rhombohedral barium metatitanate, Mn substitutional on Ba; HSE06 hybrid DFT (remark: this method missed its lab check on levels); no-phonon line energy for hole trapping by the defect in charge state 0 2.44 eV; reorganization energy for hole capture by the q = 0 defect 2.08 eV; average phonon energy for hole capture in charge state 0 37 meV; lower limit of the Huang-Rhys parameter for hole capture at q = 0 56.0; classical NMP hole-capture barrier (initial charge state 0) 0.02 eV
cubic BN (F-43m) doped with C on 6.25% of the B sites (5.3×10²¹ cm⁻³), periodic array of neutral dopants, at the undoped r2SCAN lattice, site symmetry 3m, no spin-orbit coupling; TASK on r2SCAN geometries (remark: not checked against measurements); mag. moment/dopant 1 μ_B; local spin moment m_C 0.48 μ_B; magnetization on the sites adjacent to C 0.09 μ_B
gas-phase dissociation Sn(OEt)4⁺ (rearranged) → Sn(OEt)3⁺ + OEt; ωB97M-V//ωB97X-D3(BJ) (remark: not checked against measurements; a structure keeps a stray imaginary mode); fragmentation energy at 0 K 2.05 eV
amorphous oxide of In and Ga in the atomic ratio 3:1, In atom (bonded to 5 O; 3.55 Å from the defect) at an O vacancy (charge +2; the missing O was bonded to 4 In; nearest metals In at 2.1 Å, In at 2.2 Å, In at 2.4 Å, In at 2.6 Å and In at 3.5 Å); r2SCAN meta-GGA (remark: not checked against measurements; a learned potential made the glass; the structure isn't a minimum in HSE06; without the cell's charged background, about 0.2 eV higher per unit of positive charge; with the core hole its sign may differ); In 1s BE shift (initial state only) vs. mean In BE of the defect-free film 0.23 eV; initial-state contribution to the In 1s binding energy shift, referenced to the same atom with no defect present -0.15 eV
O vacancy decorated with 2 H near the interface of amorphous HfO2 on amorphous SiO2 (model no. 2), 1.0 Å into the amorphous HfO2 from interface 1; r2SCAN meta-GGA (remark: one site in one model; not checked against measurements); E_bind(2 H) referenced to free atoms, positive for binding, q = +1 for both initial and final states 4.17 eV; E_bind(2 H) referenced to free atoms, positive for binding, q = 0 for both initial and final states 6.37 eV; total binding energy with respect to 2 isolated H atoms (positive = stable), Fermi level at the a-HfO2 conduction band edge 6.37 eV
SiO2(101) (α-cristobalite, single SiOH: 4.9 nm⁻²), N atom (in C12H31GaN3; bonded to H, 2 C and Ga; donating an H bond to O) of reacted Ga(NEt2)3 (turned into C12H31GaN3 (with H from the slab, on O)), coverage 0.61 per nm²; r2SCAN+rVV10 (remark: other products may be lower); interatomic distance between bonded N and H atoms 1.02 Å; interatomic distance between bonded N and C atoms 1.49 Å; interatomic distance between bonded N and Ga atoms 2.10 Å; H···A contact length of the donated hydrogen bond (A = O) 2.29 Å; height relative to the topmost heavy atom of the surface before adsorption 2.0 Å
dissociation of adsorbed HCOOH into adsorbed CHOH and O on CH2CHCH2-precovered Mo(321) (2.7 CH2CHCH2 per nm²), 1.11 nm² cell; RPBE//rev-vdW-DF2 (remark: any barrier to entering the layer is left out); saddle-point energy with respect to the gaseous reactant -0.17 eV
Ga on Hf's site near the interface of amorphous HfO2 on amorphous In3GaZn2O8, 1.2 Å into the amorphous HfO2 from interface 2, at a site bonded to 6 O; r2SCAN meta-GGA (remark: one site in one model; involves a charge at which the stack's own anions bond to each other; the same calculation in HSE06 missed its lab check); effective correlation energy U (negative for negative-U behavior), charge state 0 -0.46 eV
F_i in a-In-Ga-Zn-O (In:Ga:Zn = 1:2:1), mean over sites; HISS (remark: a learned potential made the glass; not checked against measurements; a lower hop is often missed; one hop doesn't show how mobile it is); lowest barrier to a single site-to-site hop of F, q = -1 0.99 eV
amorphous In-Ga-Zn-O (In:Ga:Zn = 5:1:6), Zn atom (bonded to 4 O; 3.30 Å from the defect) at interstitial H (charge -1; as H on metal; nearest metals Zn at 1.6 Å, In at 2.6 Å, Zn at 2.7 Å, Ga at 3.1 Å and Zn at 3.1 Å); r2SCAN meta-GGA (remark: not checked against measurements; a learned potential made the glass; usually not the lowest form at this charge; includes a lasting rearrangement of the glass; without the cell's charged background, about 0.2 eV higher per unit of positive charge; with the core hole its sign may differ); Zn 1s BE shift (initial state only) vs. mean Zn BE of the defect-free film -0.28 eV; initial-state contribution to the Zn 1s binding energy shift, referenced to the same atom with no defect present 0.21 eV
Ru(0001), with a quarter layer of O in hcp hollows (2×2), N atom (bonded to C and Mo, and to 2 Ru of the surface) of intact adsorbed Mo(NtBu)2(NMe2)2, coverage 0.57 per nm²; r2SCAN ΔSCF on r2SCAN+rVV10 geometries (remark: not checked against measurements); core-level N 1s binding-energy shift (relative to N bonded to C and Mo in gaseous Mo(NtBu)2(NMe2)2, after adding the adsorbate-free surface's work function) 0.56 eV; initial-state part of the N 1s shift (relative to N bonded to C and Mo in gaseous Mo(NtBu)2(NMe2)2, after adding the adsorbate-free surface's work function) 2.95 eV; final-state (screening) part of the N 1s shift (relative to N bonded to C and Mo in gaseous Mo(NtBu)2(NMe2)2, after adding the adsorbate-free surface's work function) -2.39 eV
titanium(III) nitride in Fm-3m, kink in the [010]-directed step bounding the (100) terrace, unreconstructed, from the vicinal (13 -1 3) surface with kinks 6.3 Å apart and terraces 9.1 Å wide, the sort of kink that has 0.5 fewer N atoms than the crystal and its terraces would have, mean over the N atoms with 5 neighbours within 2.53 Å; DFT (PBEsol); z − z_bulk (z along the outward normal of the vicinal surface) 0.04 Å; mean bond strain with respect to the bulk crystal -0.4 %
amorphous Ga-Zn oxide (Ga:Zn = 1:5), O atom (neighbours Ga at 1.78 Å (which has 4 O), Ga at 1.79 Å (4 O); 3.28 Å from the defect) at an O vacancy holding one H (charge -1; as H on metal; the missing O was bonded to 2 Ga and 1 Zn; nearest metals Ga at 1.6 Å, Zn at 2.0 Å, Ga at 2.9 Å, Zn at 3.0 Å and Zn at 3.3 Å); HSE06 on r2SCAN geometries (remark: such values missed their lab check; a learned potential made the glass; metals trap two of the electrons, and in HSE06 such forms are almost never as stable as charge +1); ¹⁷O QCC (C_Q) -5.77 MHz; asymmetry parameter of the nuclear quadrupole interaction 0.75
bilayer of a-Al2O3 on top of a-InGa3Zn2O8, O atom (bonded to 2 Al at 1.78 to 1.94 Å, 1 Zn at 1.99 Å and 1 Ga at 2.29 Å; 0.5 Å into the amorphous Al2O3 from the interface) in a stack; PBEsol ΔSCF on HSE06 geometries (remark: atoms' shifts narrowly missed their lab check; one small model of the interface); O 1s chemical shift from the average binding energy in the bulk-like region of the amorphous Al2O3 0.09 eV; initial-state contribution to the O 1s core-level shift relative to the mean line inside the amorphous Al2O3 0.73 eV; final-state term of ΔEB(O 1s) relative to the mean line inside the a-Al2O3 -0.64 eV
pristine AlAs(001) c(4×4)β, reaction H2(g) → H* + H* (dissociative adsorption) at the two atoms of one dimer (bare As and bare As), the dimer is the middle one of its block, 1.28 nm² cell; r2SCAN+rVV10 (remark: this method missed its lab check on barriers); surface reaction barrier from the adsorbed reactant, E_act 2.09 eV; saddle-point energy relative to the separated reactants 2.06 eV
initially bare α-Al2O3(0001), after replacing 10.2 O per nm² by 2 F each, removal of one surface atom as AlF3(g), 1.37 nm² cell; HSE06//r2SCAN+rVV10 (remark: not checked against measurements; a rebuilt layer, which a real surface needn't reach; an upper bound); energy of removal at the most favourable site found, using surface ligands where any are needed 3.17 eV
clean Rh(111), Cl atom (bonded to Si, and to Rh of the surface; one of 2 alike) of intact adsorbed SiMeCl3, coverage 1.01 per nm²; PBEsol ΔSCF on r2SCAN+rVV10 geometries (remark: its lab check passed, but had no case like this; at best metastable, as a reacted form is lower); Cl 2p3/2 BE (vs. EF, one-point calibration to experiment) 200.04 eV
non-crystalline InGaZnO4, reaction Zn-O + H2S → Zn-SH + H-O of one molecule with one Zn-O bond, at the bond with the lowest transition state found; r2SCAN on r2SCAN+rVV10 geometries (remark: barely checked against measurements; a learned potential made the glass; probably about 0.2 eV too low, to judge by coupled cluster on molecules; the search is unsure in glasses with a metal; the molecule may have easier ways to react; the attacked bond doesn't fully break; includes the molecule's move from another atom, where it may react more easily); ΔE‡ relative to the molecule's lowest minimum beside the bond 0.18 eV
amorphous oxide of Ga and Zn in the atomic ratio 5:1, O vacancy holding one H (charge 0; as H on metal; the missing O was bonded to 2 Ga and 1 Zn; nearest metals Ga at 1.6 Å, Zn at 2.1 Å, Ga at 2.8 Å, Ga at 3.1 Å and Ga at 3.2 Å); r2SCAN meta-GGA (remark: not checked against measurements; a learned potential made the glass; this form is never the stable one in HSE06); standard deviation of the complete electron paramagnetic resonance line shape from hyperfine coupling to indium, gallium and hydrogen nuclei 154.8 mT; residual In, Ga and H hyperfine-induced ESR width without the dominant nucleus (SD of the full spectrum about its centre) 8.1 mT; participation ratio (PR) of the spin density as a fraction of a roughly 170-atom cell 0.028
amorphous In-Ga-Zn-O (In:Ga:Zn = 1:4:1), O atom (bonded to 2 Ga and 1 Zn at 1.80 to 1.94 Å), defect-free, quenched sample 6; r2SCAN meta-GGA (remark: such values missed their lab check; a learned potential made the glass); ¹⁷O QCC (C_Q) 4.35 MHz; asymmetry parameter of the nuclear quadrupole interaction 0.78
bare TiO2 anatase (101) surface, surface Ti atom (bonded to 5 O, and to Cl of the adsorbate; 0.8 Å below the adsorbate-free surface's top heavy atom) beside intact adsorbed HCl, coverage 0.86 per nm²; r2SCAN ΔSCF on r2SCAN+rVV10 geometries (remark: its lab check passed, but had no case like this; its calibration, in a metal, may not carry over; less sure for a transition metal in a compound); Ti 2p3/2 binding energy (referenced to the vacuum level of the adsorbate-free surface, calibrated to one measured line) 463.36 eV
aluminium in Fm-3m, Ti_Al + O_i defect complex, 108-site supercell; RPBE on rescaled r2SCAN geometries (remark: not checked against measurements; the interaction reaches far, so further shells and periodic images may matter); Eb of the most stable configuration found (Eb > 0 for attraction) 0.082 eV
AlAs4In3 in P-43m, Se substitutional on As, an ordered alloy; r2SCAN+rVV10 with HSE06 band edges (remark: this method missed its lab check); most positive stable charge 1 e; lowest stable defect charge state 0.00 e
solid tungsten formation via WBr5(g) + 5/2 CH3CH2OH(g) → W(s) + 5/2 CH3CHO(g) + 5 HBr(g); rev-vdW-DF2 (remark: this method missed its lab check, putting depositions too far uphill); reaction energy from total electronic energies 3.12 eV; reaction free energy ΔG(T = 200 °C, pi = 1 bar for each gas) -0.27 eV; reaction free energy ΔG(T = 300 °C, pi = 1 bar for each gas) -0.83 eV; reaction free energy ΔG(T = 400 °C, pi = 1 bar for each gas) -1.38 eV